First-principles data

- Ba$_{2}$Ga$_{4}$In$_{3}$Zn in P-4m2, neutral gallium-site vacancy (site 3 of 3), 30-atom cell: DFT (r2SCAN) average outward breathing displacement of the defect's nearest neighbours -0.025 Å, greatest distance moved by any host atom 0.268 Å
- F$_{5}$InZn in C2/c, neutral fluorine-site vacancy (site 3 of 3), 28-atom cell: DFT (r2SCAN) average outward breathing displacement of the defect's nearest neighbours 0.060 Å, greatest distance moved by any host atom 0.230 Å
- RbAgBr3 in I4/m, neutral Rb vacancy, 30-atom cell: DFT-PBEsol average outward breathing displacement of the defect's nearest neighbours 0.044 Å, greatest distance moved by any host atom 0.145 Å
- InGaSSe in Pmn21, neutral Ga-on-In antisite, 32-atom cell: DFT-PBEsol average outward breathing displacement of the defect's nearest neighbours -0.134 Å, greatest distance moved by any host atom 0.188 Å
- Cu$_{6}$O$_{8}$Sc in Fm-3m, neutral scandium-site vacancy, 60-atom cell: DFT (r2SCAN) average outward breathing displacement of the defect's nearest neighbours 0.065 Å, greatest distance moved by any host atom 0.065 Å
- Ti3AgCu4 in Pmm2, neutral Cu vacancy (next to 4 Ag, 6 Cu and 2 Ti), 32-atom cell: DFT (r2SCAN) average outward breathing displacement of the defect's nearest neighbours -0.010 Å, greatest distance moved by any host atom 0.129 Å
- InIrO$_{4}$ in P2/c, neutral iridium-site vacancy, 24-atom cell: DFT (r2SCAN) average outward breathing displacement of the defect's nearest neighbours 0.208 Å, greatest distance moved by any host atom 0.319 Å
- Ti2Rh5Si in Pbam, neutral Rh-on-Si antisite, 32-atom cell: DFT (r2SCAN) average outward breathing displacement of the defect's nearest neighbours 0.011 Å, greatest distance moved by any host atom 0.205 Å